compound  symmetry  case  theory  remark  result
Sn–O bond cleavage in Sn(OH)3-OSn(OH)3 (a cluster model of SnO2) by H2SO4 in aqueous solution  -  3 additional explicit water molecules, 1 M preassociated etchant, incoming ligand binds to the metal first  ωB97M-V/SMD//B3LYP-D4  this method missed its lab check; in ωB97M-V/SMD it lies below a neighboring minimum, so is no barrier from that side; includes the metal's uptake of water; the metal may hold too few waters; forms with a further bridge, which can be much lower, were left out  Gibbs energy of the second transition state relative to the separated reactants (H transfer, 25 °C) -97.3 kJ/mol
zinc-blende InSb  F-43m  Na on In's site  HSE06  a further charge may be stable; a charge may not be stable; this method missed its lab check  lowest stable charge -2 e
Mo (110), bare  -  reaction MoO2Cl2 → MoO2Cl* + Cl* at a full inhibitor layer of bis(dimethylamino)dimethylsilane (bound by SiMe2(NMe2)2 → SiC6H17N2* + ½ H2; 2.0 per nm²), simulation cell cross-section 1.54 nm²  rev-vdW-DF2//r²SCAN+rVV10  not checked against measurements; the inhibitors move aside, over an unknown barrier; the top may be a constrained point on the way into the layer  transition-state energy (relative to the separated reactants) -0.93 eV
gas-phase DEA reaction ReF4 + e⁻ → ReF3 + F⁻  -  -  B2GP-PLYP-D3(BJ)//ωB97X-D3(BJ)  not checked against measurements  thermochemical threshold energy at 0 K 1.24 eV
amorphous SiO2 with 4.1×10¹⁴ OH/cm²  -  reaction O-H* + Hf(NMe2)4 → O-Hf(NMe2)3* + HNMe2 (Hf(NMe2)4 = tetrakis(dimethylamido)hafnium) at a full inhibitor layer of 2,2,6,6-tetramethyl-3,5-heptanedione (enol) (bound by Hthd + OH* → C11H19O2* + H2O; 1.4 per nm²), less one molecule per cell,, 10 Pa gas pressure, 1.45 nm² cell  transition-state theory on r²SCAN+rVV10  not checked against measurements; one patch of a glass that a learned potential made; other bonds change too; the slab has a lower form; with estimated vibrations  Arrhenius activation energy of desorption of the gaseous product (250 °C) 1.83 eV; log10 of the prefactor of desorption of the gaseous product in s⁻¹ (250 °C) 16.8; log10 of the rate constant of desorption of the gaseous product in s⁻¹ (250 °C) -0.8
single La vacancy at the La-terminated (331) surface of C15 Al2La  -  bulk-truncated surface, most stable termination  PBEsol  the same calculation in r2SCAN missed its lab check on pure metals' adatoms; this ideal face wouldn't be stable in equilibrium  migration barrier (along [-110]) 2.10 eV; activation energy of diffusion, formation plus migration (along [-110], stoichiometric crystal at 300 °C) 2.94 eV
shorted capacitor of monoclinic (P21/c) ZrO2 (001) between Si-ended CoSi2(001) electrodes  -  8 cation planes thick, clamped to the polar phase's lattice, twofold axis a along the polar phase's long axis, fluorite-type CoSi2 strained to fit the film, abrupt single-domain model, at the wider of its two interfaces  r²SCAN+rVV10  not checked against measurements; the film reconstructed here  areal density of contacts from the film's O to the electrode's Si 7.5 per nm²; shortest length of contacts from the film's O to the electrode's Si 1.71 Å; mean length of contacts from the film's O to the electrode's Si 1.72 Å; areal density of contacts from the film's Zr to the electrode's Si 26.3 per nm²; shortest length of contacts from the film's Zr to the electrode's Si 2.96 Å; mean length of contacts from the film's Zr to the electrode's Si 3.15 Å
monoclinic hafnium dioxide  -  C–F defect pair (C_O–F_O), charge -1, on the O site with 4 Hf at 2.14 to 2.25 Å and the O site with 3 Hf at 2.04 to 2.14 Å, atom: Hf with 5 O at 2.06 to 2.26 Å, 1 C at 2.11 Å and 1 F at 2.34 Å, 2.1 Å from the defect  PBEsol ΔSCF on r²SCAN geometries  such values missed their lab check, which had only other elements; the frozen core may make Hf's shifts 10 to 20% too large  core-level Hf 4f binding-energy shift (relative to the perfect crystal) -0.95 eV